compound	case	method	remark	result
AlH$_2$I* on γ-TiAl(110) with Al termination	-	rev-vdW-DF2	this method missed its lab check; a bond is so stretched that an adsorbate may be little more than its pieces	adsorption energy (negative values indicate binding) -2.26 eV; energy of formation from Al(s), HI(g) and H$_2$(g) -2.32 eV
bare Mo(110)	surface Mo atom (bonded to 14 Mo; 2.1 Å below the surface's top heavy atom; one of 16 alike)	PBEsol ΔSCF on r2SCAN+rVV10 geometries	-	binding energy of the Mo 3d5/2 photoemission line (zero at the Fermi level, calibrated using one measured line) 228.01 eV; molybdenum 3d5/2 core-electron binding energy shift (ΔCEBE) from the same level in the substrate 0.12 eV